{"formula": "amorphous In-Ga-Zn oxide (In:Ga:Zn = 2:2:1)", "case": "O atom (of a hydroxyl; neighbours Zn at 2.02 Å (which has 4 O), Ga at 2.03 Å (5 O), In at 2.30 Å (6 O); H at 0.971 Å; 0.97 Å from the defect) at interstitial H (charge +1; as a hydroxyl; nearest metals Ga at 2.4 Å, In at 2.5 Å, Ga at 2.5 Å, Zn at 2.6 Å and Ga at 2.9 Å)", "xc": "r2SCAN ΔSCF", "remark": "a learned potential made the glass; without the cell's charged background, about 0.2 eV higher per unit of positive charge", "core-level O 1s binding-energy shift (relative to its element's mean in the defect-free film) [eV]": 1.84}